Calculated properties

Formula & Space group & Theory & Modulus of elasticity in shear [GPa] & Elastic modulus (E) [GPa] \\
\hline
orthorhombic chromium fluoride CrF$_{2}$ & No. 62 & r²SCAN+U & 11 & 29 \\
fülöppite (Pb$_{3}$Sb$_{8}$S$_{15}$) & - & r²SCAN+rVV10 & 14 & 35 \\
monoclinic NaCaTi$_{2}$W$_{2}$Co$_{4}$GeAs$_{5}$ & No. 6 & DFT-r2SCAN & 58 & 148 \\
tetragonal LiMgMn$_{2}$GeAs & No. 99 & DFT-r2SCAN & 35 & 88 \\